- orthorhombic BaCu5Au7 (Imm2): r2SCAN meta-GGA unscreened plasma energy of free electrons 4.33 eV, least unscreened plasma energy over polarisations 3.67 eV, plasmonic quality −ε1/ε2 at 633 nm 0.68, sunlight absorbed by an opaque piece 32 %, daylight through a 10 nm film 32 %, width of hyperbolic range 0.00 eV
- tetragonal ScSn (I41/amd): r2SCAN meta-GGA unscreened plasma energy of free electrons 3.11 eV, least unscreened plasma energy over polarisations 2.77 eV, lowest plasmon 14.69 eV, sunlight absorbed by an opaque piece 46 %, daylight through a 10 nm film 18 %, width of hyperbolic range 0.00 eV